Calculated properties

r2SCAN and r2SCAN+rVV10 predicts that α-GeSe (space group Pnma) has an electronic part of the relative permittivity (ε<sub>el</sub>) of 12.7, an ionic contribution to the dielectric constant of 6.43, a RI of 3.56, an optical anisotropy Δn of 0.190, a reflectivity below the band gap of 0.315 and an electronic dipole polarizability of 8.99 Å³ per formula unit. In experiments on GeSe (Pnma), the refractive index is 4.25 (at 589 nm). r²SCAN predicts that wurtzite-derived CdGeN<sub>2</sub> has an electronic part of the relative permittivity (ε<sub>el</sub>) of 6.10, an ionic contribution to the dielectric constant of 5.27, a RI of 2.47, an optical anisotropy Δn of 0.039, a reflectivity below the band gap of 0.179 and an electronic dipole polarizability of 7.88 Å³ per formula unit. HSE06 predicts that Sr₂MgBiP (space group Cmc2₁, orthorhombic) has an electronic part of the relative permittivity (ε<sub>el</sub>) of 8.43, a RI of 2.90, an optical anisotropy Δn of 0.109, a reflectivity below the band gap of 0.238 and an electronic dipole polarizability of 25.7 Å³ per formula unit. r2SCAN+U and HSE06 gives Cr<sub>2</sub>WF<sub>8</sub> (space group P-1, no. 2) an electronic part of the relative permittivity (ε<sub>el</sub>) of 2.59, an ionic contribution to the dielectric constant of 5.11, a RI of 1.61, an optical anisotropy Δn of 0.066, a reflectivity below the band gap of 0.055 and an electronic dipole polarizability of 11.8 Å³ per formula unit.